Computed values

compound & symmetry & case & method & remark & static k value & lab value \\
\hline
radium strontium selenide (RaSrSe$_{2}$) & R$\bar{3}$m, rhombohedral & - & DFT (PBEsol) & - & 12.8 & - \\
Sr2LaNbO6 & R-3 & - & r2SCAN+D3(BJ) & - & 63.5 & Sr(La0.5Nb0.5)O3 (alloy): static permittivity 37 (ceramic, microwave frequency) \\
ordered Ga$_{0.25}$Al$_{0.75}$N & Pmn2$_{1}$, orthorhombic & - & DFT (PBEsol) & - & 9.1 & - \\
PbCd3TeSSe2 & Cm & - & DFT (r2SCAN) & - & 12.3 & - \\
yttrium zirconium oxide (Y$_{2}$ZrO$_{5}$) & Cmc2$_{1}$, orthorhombic & on the lattice of Bi2ZrO5 & DFT (r2SCAN) & - & 12.4 & - \\
ordered Rb$_{0.5}$Li$_{0.5}$Cl & P4/nmm, tetragonal & +2.4% uniaxial strain along [001] & r2SCAN+D3(BJ) & - & 6.6 & - \\
YAgOSe & R$\bar{3}$m, rhombohedral & - & DFT (PBEsol) & doubtful & 15.4 & - \\
RbAsS2 & Cc & +2% biaxial strain in the (010) plane & DFT (r2SCAN) & - & 7.5 & - \\
potassium vanadium oxide (K$_{3}$VO$_{4}$) & I$\bar{4}$2m, tetragonal & +2% biaxial strain in the (001) plane & DFT (PBEsol) & - & 7.3 & - \\
lanthanum indium fluoride (LaInF$_{6}$) & Fm$\bar{3}$m, cubic & -1% biaxial strain in the (001) plane & DFT (PBEsol) & - & 6.6 & - \\
barium scandium telluride (BaScTe$_{3}$) & C2/m, monoclinic & - & DFT (PBEsol) & doubtful & 25.1 & - \\
Bi$_{2}$O$_{2}$S & Pnnm, orthorhombic & - & DFT (PBEsol) & doubtful & 211.1 & - \\